DFT results

Crystal, Case, Method, Remark, Result
an O vacancy holding one H in amorphous In-Ga-Zn oxide (In:Ga:Zn = 2:1:2), "19 sampled sites that can trap electrons, Fermi level at the conduction band minimum", HSE06, a learned potential made the glass; not checked against measurements, share of sites most stable in charge state +1 100 %
H interstitial in amorphous Ga-Zn-O (Ga:Zn = 1:5), "28 sampled sites that can trap electrons, Fermi level at the conduction band minimum", r2SCAN, a learned potential made the glass, share of sites most stable in charge state +1 100 %
an O vacancy holding one H in amorphous InGaZnO4 (cooled at 3 K/ps), "22 sampled sites that can trap electrons, Fermi level at the conduction band minimum", DD-PBE0, a learned potential made the glass; not checked against measurements, share of sites most stable in charge state +1 91 %; share of sites most stable in charge state -1 9 %
H interstitial in amorphous In-Ga-Zn-O (In:Ga:Zn = 2:1:1), "26 sampled sites that can trap electrons, Fermi level at the conduction band minimum", HSE06 (relaxed in HSE06), a learned potential made the glass, share of sites most stable in charge state +1 100 %
H interstitial in amorphous In-Ga-Zn-O (In:Ga:Zn = 4:2:3), "24 sampled sites that can trap electrons, Fermi level at the conduction band minimum", DD-PBE0, a learned potential made the glass, share of sites most stable in charge state +1 96 %; share of sites most stable in charge state -1 4 %
H interstitial in amorphous In-Ga-O (In:Ga = 1:5), "32 sampled sites that can trap electrons, Fermi level at the conduction band minimum", HSE06, a learned potential made the glass, share of sites most stable in charge state +1 94 %; share of sites most stable in charge state -1 6 %
"hydrogen-occupied oxygen vacancy (one H) in a-In-Ga-Zn-O, metal atomic ratio In:Ga:Zn = 3:1:1", "20 sampled sites that can trap electrons, Fermi level at the conduction band minimum", r2SCAN, a learned potential made the glass; not checked against measurements, share of sites most stable in charge state +1 100 %